HfIrSi [Pnma, orthorhombic] | HSE06 | density of states within about 0.4 eV of the Fermi level: 0.408 states/eV per atom | shear modulus (Hill average): 125.1 GPa | Young's modulus (Hill average): 317.9 GPa | Poisson's ratio (Hill average): 0.270 | longitudinal speed of sound in a polycrystal: 5.306 km/s | transverse speed of sound in a polycrystal: 2.978 km/s
Ag2V2TiSe6 [P-31m, trigonal] | PBEsol | density of states within about 0.4 eV of the Fermi level: 0.613 states/eV per atom | spin polarisation near the Fermi level: 54.87 % | largest spin moment on one atom: 1.677 μB
Zr6FeCd5 [Immm, orthorhombic] | HSE06 | density of states within about 0.4 eV of the Fermi level: 0.436 states/eV per atom
Ta8Co3NiAl12 [R-3m, rhombohedral], 7.5 GPa | TASK | density of states within about 0.4 eV of the Fermi level: 0.643 states/eV per atom
Mn3Cr5Fe3Si5 [R3m, rhombohedral], -1.5% (0001) biaxial strain | r2SCAN+rVV10 (remark: doubtful: the cells may be in different spin or electronic states, so their differences needn't come from the stated change) | density of states within about 0.4 eV of the Fermi level: 0.520 states/eV per atom
NbCo2 [P6_3/mmc, hexagonal], -1.6% (0001) biaxial strain | rVV10 | density of states within about 0.4 eV of the Fermi level: 1.485 states/eV per atom | largest spin moment on one atom: 0.000 μB
InGaSe2 [Fd-3m, cubic] | r2SCAN | density of states within about 0.4 eV of the Fermi level: 0.285 states/eV per atom | energy relative to the P4/mmm order: -15.21 meV/atom
Mo4Ru6CoNi [Cm, monoclinic] | r2SCAN+rVV10 | density of states within about 0.4 eV of the Fermi level: 0.987 states/eV per atom
ZrPt3Se5Te3 [P3m1, trigonal] | rev-vdW-DF2 | density of states within about 0.4 eV of the Fermi level: 0.347 states/eV per atom
AgIn8Bi2 [C2/m], -3.6% biaxial strain in the (100) plane | r2SCAN | density of states within about 0.4 eV of the Fermi level: 0.441 states/eV per atom
TaSn2Pt2Se10 [P-3m1, trigonal] | r2SCAN+rVV10 | density of states within about 0.4 eV of the Fermi level: 0.199 states/eV per atom
Mg2N2S [C2/m, monoclinic] | vdW-DF2 | density of states within about 0.4 eV of the Fermi level: 0.377 states/eV per atom
TaPt6Pb [Cmmm], P4/mmm order | HSE06 | density of states within about 0.4 eV of the Fermi level: 0.380 states/eV per atom
HfZrTi6Mn4 [I4/mmm, tetragonal], 10 GPa | HSE06 (remark: doubtful: the average over energy may be far from the value at the Fermi level itself, and can even change the other way) | density of states within about 0.4 eV of the Fermi level: 0.593 states/eV per atom
Nb2V2PdIn [Cmm2, orthorhombic], -1.6% [010] uniaxial strain | r2SCAN | density of states within about 0.4 eV of the Fermi level: 0.753 states/eV per atom | energy relative to the unstrained cell: 3.069 meV/atom | uniaxial stress, positive in tension: -3.459 GPa
Mg3CdPbO6 [R3m, rhombohedral] | PBEsol | density of states within about 0.4 eV of the Fermi level: 0.410 states/eV per atom
Cu2CoGaSe4 [Fmm2, orthorhombic], 120° spiral spin structure | AM05 | density of states within about 0.4 eV of the Fermi level: 0.596 states/eV per atom | largest spin moment on one atom: 1.980 μB | energy relative to the parallel start: -14.90 meV per Co atom
Nb4Mn2Ir4NiPtAl4 [I-42m, tetragonal] | HSE06 | density of states within about 0.4 eV of the Fermi level: 0.423 states/eV per atom
U3O8 [P-31m, trigonal] | r2SCAN (remark: doubtful) | density of states within about 0.4 eV of the Fermi level: 0.501 states/eV per atom | spin polarisation near the Fermi level: 87.00 %
TiMoSi6C8 [R3m], at 15 GPa | GFN1-xTB (tight binding) | density of states within about 0.4 eV of the Fermi level: 0.361 states/eV per atom
Fe3Au8 [C2/m, monoclinic] | AM05 | density of states within about 0.4 eV of the Fermi level: 0.913 states/eV per atom | spin polarisation near the Fermi level: -69.25 % | largest spin moment on one atom: 3.127 μB
Ti2ZrMoS8 [P2/m, monoclinic], at the lattice parameters of Ti2ZrMoSe8 | rVV10 | density of states within about 0.4 eV of the Fermi level: 0.360 states/eV per atom | spin polarisation near the Fermi level: 41.08 % | largest spin moment on one atom: 1.364 μB
TaNb2MoCo8 [P3m1, trigonal], 2.5 GPa | PBEsol | density of states within about 0.4 eV of the Fermi level: 1.480 states/eV per atom | spin polarisation near the Fermi level: -3.83 % | largest spin moment on one atom: 0.358 μB
MgNi2 [Pnma, orthorhombic] | LDA | density of states within about 0.4 eV of the Fermi level: 1.052 states/eV per atom
Ba7Sb3N2 [I4/mmm, tetragonal] | SG4 | density of states within about 0.4 eV of the Fermi level: 0.534 states/eV per atom
pyrite-type PdF2 | v2-sregTM | density of states within about 0.4 eV of the Fermi level: 0.737 states/eV per atom
Ti3HfMn4 [Fmmm] | PBEsol (remark: doubtful: the average over energy may be far from the value at the Fermi level itself, and can even change the other way) | density of states within about 0.4 eV of the Fermi level: 1.187 states/eV per atom
Sn2SSe3 [Pmm2, orthorhombic] | rVV10 | density of states within about 0.4 eV of the Fermi level: 0.218 states/eV per atom
Li2MgY3S6 [C2/m, monoclinic], +1.5% shear deformation between [001] and [010] | PBEsol | density of states within about 0.4 eV of the Fermi level: 0.219 states/eV per atom | energy relative to the unstrained cell: 0.502 meV/atom | shear stress: 0.555 GPa
Ta2MnS2Se4 [P3m1, trigonal], magnetic ordering: ferromagnetic | vdW-DF | density of states within about 0.4 eV of the Fermi level: 0.635 states/eV per atom | spin polarisation near the Fermi level: -10.19 % | largest spin moment on one atom: 2.911 μB
Hf3WO8 [P-4m2, tetragonal] | SCAN | density of states within about 0.4 eV of the Fermi level: 0.309 states/eV per atom
Ge8SiC7 [P3m1, trigonal], 0.5 GPa | r2SCAN+rVV10 | density of states within about 0.4 eV of the Fermi level: 0.227 states/eV per atom